Computed values

Lu4CoNi2Ge12 in Pmm2 was studied in PBE, where its average volume per atom equals 18.2 A^3/atom.
Within PBE, Ag2TiMoO6 in P4/mmm, #123 is found to have an average volume per atom of 12.0 A^3/atom.
Li2NbBiO6 in R3, #146 (uniaxial [0001] strain of +2%) was studied in LDA, where its average volume per atom equals 11.5 A^3/atom.
Within rigid-ion Morse (force field), BaAl2ZrO6 in R32, #155 (at 3 gigapascals) is found to have an average volume per atom of 10.7 A^3/atom.